First-principles data

We ran r²SCAN + T-matrix and Boltzmann transport on a Zn interstitial in aluminum antimonide (AlSb) (uncharged defects, concentration 1×10^20 cm^-3) (remark: this method missed its lab check) and found that its mean phonon-defect scattering rate τ⁻¹ at 0.5 THz from the force-constant perturbation V_K alone is 0.082 ns⁻¹, its mean phonon-defect scattering rate τ⁻¹ at 1 THz from the force-constant perturbation V_K alone is 2.1 ns⁻¹, its mean phonon-defect scattering rate τ⁻¹ at 1.5 THz from the force-constant perturbation V_K alone is 66 ns⁻¹, its mean phonon-defect scattering rate τ⁻¹ at 2 THz from the force-constant perturbation V_K alone is 59 ns⁻¹ and its mean phonon-defect scattering rate τ⁻¹ at 3 THz from the force-constant perturbation V_K alone is 26 ns⁻¹.